Al4SeS3Cl4 (#156)
functional: rev-vdW-DF2
mh* (harmonic average over directions): 1.259 m_e
shear modulus (VRH average): 14.27 GPa
polycrystalline Young's modulus (Hill): 36.29 GPa
C11: 83.55 GPa
C12: 25.08 GPa
C13: 6.28 GPa

Ga4NAs3 (#38), neutral vacancy on the arsenic sublattice (V(As)) (site 2 of 2), simulation box of 32 atoms
functional: SCAN+rVV10
N(E) within ~0.4 eV of EF: 0.096 states/eV per atom

post-perovskite magnesium metagermanate (#63), germanium-site titanium (Ti(Ge)), 1-in-6 replacement
functional: HSE
length of lattice vector a: 2.814 Å
b lattice parameter: 9.353 Å
lattice constant c: 6.968 Å
average bond length at the dopant site (6 nearest neighbors): 1.950 Å
relative change in volume per atom: 1.093 %

PtAgCuAl3 (Pmm2), Mn substituting for Cu, 1 in 4
functional: BLYP
N(E) within ~0.4 eV of EF: 0.442 states/eV per atom
spin polarisation near the Fermi level: -11.01 %
M_tot per cell: 2.601 Bohr magnetons
maximum atom-resolved spin moment: 2.848 Bohr magnetons

Ba5Cr5O14 (#164), oxygen-site fluorine (F(O)) (2-fold site), 1-in-14 replacement
functional: HSE
remark: not the ground state
calculated max. energy gap near EF: 2.255 eV
calculated HOMO-LUMO gap: 2.255 eV
M_tot per cell: 13 Bohr magnetons
maximum atom-resolved spin moment: 2.583 Bohr magnetons

LaPt4Ag (F-43m), Pd substituting for Pt, 1 in 16
functional: GGA-PBEsol
substitution energy: 0.22 eV

Pt10GeSi4 (C2/m), (110) surface, 10.7 Å film
functional: GGA-PBEsol
E_surf: 2.11 J/m²

KCuH2 (C2/m), (110) surface, 8.3 Å film
functional: PBEsol+D3(BJ)
electron affinity: 1.71 eV

nickel (Ni) (#225), substitutional arsenic atom (As(Ni)), 1-in-27 replacement
functional: GGA-PBEsol
remark: doubtful
M_tot per cell: 14.37 Bohr magnetons

(010) Ba2Pt2In surface (#15), film 9.3 angstroms in thickness
functional: r²SCAN
N(E) within ~0.2 eV of EF: 0.514 states/eV per atom

GaAl2B2As5 (R3m), (11-20) surface, 7.5 Å film
functional: HSE
VBM depth below vacuum: 5.57 eV

(110) SrAu2Ge2 surface (#129), film 4.4 angstroms in thickness
functional: HSE
calculated bandgap: 0.00 eV

Cr2MnZnF8 (#12)
functional: r2SCAN+rVV10
remark: not the ground state; doubtful: it includes the strain energy of another functional's geometry
E_f: -2.73 eV atom⁻¹

Ti3Te (#223), neutral boron interstitial defect (B(i)), titanium-rich, 32 atoms/cell
functional: HSE
remark: doubtful: it includes the strain energy of another functional's geometry
E_form: 1.39 eV

Nb3Mo13 (#221)
functional: HSE
calculated bandgap: 0.00 eV

(11-20) VPdS2 surface (#187), film 9.2 angstroms in thickness
functional: HSE
work function φ: 4.73 eV

Ga5AlP4Sb2 (#8)
functional: GGA-PBEsol
cell volume per atom: 22.9 Å^3/atom

(10-10) TaAu5 surface (#189), film 17.1 angstroms in thickness
functional: PET-OMAD-S (machine-learned potential)
E_surf: 1.50 J/m²

Ga6Al2P3As5 (Pm), neutral P-on-As antisite (site 2 of 5), 32-atom cell, from the pure elements
functional: vdW-DF-cx
remark: doubtful: it includes the strain energy of another functional's geometry
E_form: -0.22 eV

TiIn, (001)-cut slab, ~10 Å thick ({10-10} of the parent hexagonal lattice), outermost In replaced by Ga
functional: PBEsol+DMFT
long-time d-shell moment in the paramagnet (maximum over sites): 0.666 Bohr magnetons
max. instantaneous d moment: 1.747 Bohr magnetons
mass enhancement m*/m: 1.514

Ni6AgIn4Bi (#44), nickel-site gold (Au(Ni)) (site 1 of 2), 1-in-18 replacement
functional: HSEsol
N(E) within ~0.4 eV of EF: 0.340 states/eV per atom

GaAl3As2Sb2 (Pm)
functional: HSE06@PBE
calculated bandgap: 1.37 eV

(110) AuGaTe3 surface (#2), film 13.3 angstroms in thickness
functional: GGA-PBEsol
E_surf: 0.40 J/m²

gallium(III) selenide (Ga2Se3) (#109), neutral selenium antisite on the gallium site (Se(Ga)), gallium-rich, 40 atoms/cell
functional: SevenNet-l3i5 (machine-learned potential)
E_form: 3.44 eV

(100) BeZnSn2As4 surface (#121), film 14.4 angstroms in thickness
functional: HSE
VBM depth below vacuum: 4.56 eV

La2NiGa6 (Fm-3m), (311) surface, 10.6 Å film
functional: LDA
calculated bandgap: 0.00 eV

Zr4N5, (100)-cut slab, thickness ~11 Å, P replacing the outermost N atoms
functional: SOGGA
work function φ: 4.30 eV

WPt5Zn4 (P4/mmm), (101) surface, 8.3 Å film
functional: HSE
work function φ: 4.92 eV

LaPt2Zn2 (#123), neutral interstitial zinc (Zn(i)), simulation box of 30 atoms
functional: SOGGA
N(E) within ~0.4 eV of EF: 0.480 states/eV per atom

(110) AgCu5 surface (#123), film 3.7 angstroms in thickness
functional: BEEF-vdW
remark: doubtful: it includes the strain energy of another functional's geometry
E_surf: 1.18 J/m²

MgZnPb4Sn2Se4S4 (#6)
functional: GGA-PBEsol
cell volume per atom: 24.5 Å^3/atom

(11-20) InAl3As2Sb2 surface (#156), film 10.6 angstroms in thickness
functional: HSE03
calculated minimum direct band gap: 1.414 eV